Calculated properties

Within r2SCAN, orthorhombic TiNiCuAl (Imm2, #44) is found to have a mean density of states in a window of roughly ±0.4 eV centred on E_F of 0.488 states/eV per atom, a Voigt–Reuss–Hill shear modulus of 71.00 GPa, a polycrystalline Young's modulus (Hill) of 186.4 GPa, a Voigt-Reuss-Hill Poisson ratio ν_VRH of 0.312, a polycrystalline P-wave velocity of 6.404 km/s and a transverse sound velocity v_t of the polycrystalline aggregate of 3.345 km/s.

Within HISS, monoclinic Lu₅Ir₂ (001) (C2/c, #15) (3.5 Å film) (remark: doubtful: it includes the strain energy of another functional's geometry) is found to have a specific surface energy of 1.20 J m⁻².

Within PBEsol, a Zn-on-Cd substitution (Zn_Cd) in tetragonal CsAgCdTe₂ (I-4m2, #119) (1 in 5) is found to have a substitution energy E_sub of 0.11 eV.

Within PET-OMat-S (machine-learned potential), Co substituting for Ti in TiS (P63/mmc) (1 in 18) is found to have a substitution energy E_sub of 2.67 eV.

Within HSE06, orthorhombic PtAl₃ (110) (Pnma, #62) (7.6 Å film) (remark: doubtful: it includes the strain energy of another functional's geometry) is found to have a specific surface energy of 1.27 J m⁻².

A Cd-on-Ag substitution (Cd_Ag) in rhombohedral SrMg₄AgZn₂ (R-3m, #166) (25% Cd) was studied in r2SCAN, where its mean density of states in a window of roughly ±0.4 eV centred on E_F equals 0.387 states/eV per atom.

Within r2SCAN, a neutral Cr vacancy in Cr3GaHfSe8 (R3m) (26-atom cell, from the pure elements) is found to have a formation energy of 4.07 eV.

A neutral N interstitial defect (Nᵢ) in trigonal VMnGaC (P-3m1, #164) (32-atom cell) was studied in r2SCAN, where its largest host-atom relaxation distance equals 0.190 Å.

Within HSE06, tetragonal Ti₄WGe₃ (101) (I4/mcm, #140) (11.3 Å film) (remark: doubtful: it includes the strain energy of another functional's geometry) is found to have a specific surface energy of 2.07 J m⁻².

Within r2SCAN, monoclinic Pt₂Co₃NiCu₆ (Cm, #8) is found to have a formation energy per atom of 0.02 eV atom⁻¹.

Within PET-OMat-S (machine-learned potential), orthorhombic MgB₇ (Imma, #74) is found to have a formation energy per atom of -0.13 eV atom⁻¹.

P substituting for O (site 3 of 3) in SrTeO3 (P21/c) (1 in 24) was studied in PBEsol, where its net μ_spin per cell equals 1 μB and its largest local magnetic moment (spin contribution) equals 0.314 μB.

A sheet of PtTeSe4 (P-1) (3 layers) was studied in rVV10 (remark: doubtful: the gap is so narrow that the bands may be inverted), where its hole effective mass m_h* harmonically averaged over directions equals 0.431 m₀.

tetragonal YNi₂Zn₄ (P4₂/mnm, #136) was studied in r2SCAN, where its mean density of states in a window of roughly ±0.4 eV centred on E_F equals 0.411 states/eV per atom.

The (010) surface of CaAuIn2 (Cmcm) (10.8 Å film) was studied in HISS+SOC (remark: doubtful: it includes the strain energy of another functional's geometry), where its specific surface energy equals 0.72 J m⁻².

A Ga-on-Sn substitution (Ga_Sn) in tetragonal SnGe₄ (I4₁/a, #88) (1 in 6) was studied in OFR2, where its mean density of states in a window of roughly ±0.4 eV centred on E_F equals 0.149 states/eV per atom.